DFT results

Fe5Co6Al (001) (Immm), 11.9 Å film / PET-OMat-S (machine-learned potential) / γ_surf: 2.43 J m-2
Ti4MnBi2 (I4/mcm) / DFT-r2SCAN / density of states within about 0.4 eV of the Fermi energy: 0.673 states/eV per atom / spin polarisation near the Fermi level: 15.96 % / maximum site-projected spin moment: 1.854 μB